We ran r2SCAN+rVV10 on the etch step (*Si)2(*SiI)SiI + Cl2(g) → (*Si)2SiICl + *SiICl (Cl2 breaking the Si-Si dimer bond) on Si(100)-(2×1), with one I on each dimer atom (1.18 nm² cell) (remark: not checked against measurements; includes the strain of a crowded layer) and found that its adsorption energy before reaction (negative if bound) is -0.24 eV, its reaction energy (from the separated reactants to the product) is 0.37 eV and its reaction energy (from the separated reactants to the product, at the best site found) is -0.27 eV.

When the etch step (*O)3Si(NH2) + HF(g) → (*O)3SiF + NH3(g) (HF replacing NH2, with a neighbouring group of the surface as the proton's relay) on α-cristobalite SiO<sub>2</sub>(101) surface with 4.9 NH<sub>2</sub> groups per nm² (periodic slab with a lateral area of 1.63 nm²) is calculated with HSE06-D3(BJ)//r2SCAN+rVV10 with a ωB97M-V cluster correction (remark: not checked against measurements; the surface is metastable, as it has a lower form), the adsorption energy before reaction (negative if bound) is -0.59 eV, the reaction energy (from the separated reactants to the separated products) is -0.80 eV, the reaction energy (from the separated reactants to the adsorbed products, before desorption) is -1.08 eV and the desorption energy of the gaseous product is 0.28 eV.